DFT results

Crystal, Space group, System, Method, Result
wurtzite GaN, -, "As–P defect pair (As_N–P_N), charge +2, C1 symmetry, atom: the defect's P, with 4 Ga and 1 As as neighbours", r²SCAN, "single-atom (Einstein) wavenumber (stiffest axis, with all other atoms held) 427 cm-1; single-atom (Einstein) wavenumber (middle axis, with all other atoms held) 413 cm-1; single-atom (Einstein) wavenumber (softest axis, with all other atoms held) 267 cm-1"
beta-Si3N4, P6_3/m, "C–Ge defect pair (C_Si–Ge_Si), charge 0, Cs symmetry, atom: the defect's C, with 4 N as neighbours", r²SCAN, "single-atom (Einstein) wavenumber (stiffest axis, with all other atoms held) 791 cm-1; single-atom (Einstein) wavenumber (middle axis, with all other atoms held) 783 cm-1; single-atom (Einstein) wavenumber (softest axis, with all other atoms held) 735 cm-1"
diamond cubic Si, Fd-3m, "N–O defect pair (N_Si–O_i), charge 0, C1 symmetry, atom: the defect's N, with 3 Si as neighbours", r²SCAN, "single-atom (Einstein) wavenumber (stiffest axis, with all other atoms held) 692 cm-1; single-atom (Einstein) wavenumber (middle axis, with all other atoms held) 605 cm-1; single-atom (Einstein) wavenumber (softest axis, with all other atoms held) 327 cm-1"
4H-SiC, P63mc, "O on C's site next to P on C's site, 4H polytype, charge +1, C1 symmetry, atom: the defect's O, with 2 Si as neighbours", RPBE at r2SCAN's lattice, "single-atom (Einstein) wavenumber (stiffest axis, with all other atoms held) 736 cm-1"
beta-Ga2O3, C2/m, "O-site C, charge -2, at a 4-fold site of O, Cs symmetry, atom: the defect's C, with 4 Ga as neighbours", r²SCAN, "single-atom (Einstein) wavenumber (stiffest axis, with all other atoms held) 884 cm-1; single-atom (Einstein) wavenumber (middle axis, with all other atoms held) 721 cm-1; single-atom (Einstein) wavenumber (softest axis, with all other atoms held) 662 cm-1"
monoclinic HfO2, P2_1/c, "N in an interstitial position, charge 0, at a 3-fold site of O, C1 symmetry, atom: the defect's N, with 1 O and 4 Hf as neighbours", r²SCAN, "single-atom (Einstein) wavenumber (stiffest axis, with all other atoms held) 723 cm-1; single-atom (Einstein) wavenumber (middle axis, with all other atoms held) 536 cm-1; single-atom (Einstein) wavenumber (softest axis, with all other atoms held) 322 cm-1"
bixbyite In2O3, Ia-3, "interstitial O, charge +1, C1 symmetry, atom: the defect's O, with 1 O and 2 In as neighbours", r²SCAN, "single-atom (Einstein) wavenumber (stiffest axis, with all other atoms held) 758 cm-1; single-atom (Einstein) wavenumber (middle axis, with all other atoms held) 420 cm-1; single-atom (Einstein) wavenumber (softest axis, with all other atoms held) 202 cm-1"
monoclinic ZrO2, -, "Al–H defect pair (Al_Zr–H_i), charge -2, C1 symmetry, atom: the defect's Al, with 5 O as neighbours", r²SCAN, "single-atom (Einstein) wavenumber (stiffest axis, with all other atoms held) 427 cm-1; single-atom (Einstein) wavenumber (middle axis, with all other atoms held) 390 cm-1; single-atom (Einstein) wavenumber (softest axis, with all other atoms held) 341 cm-1"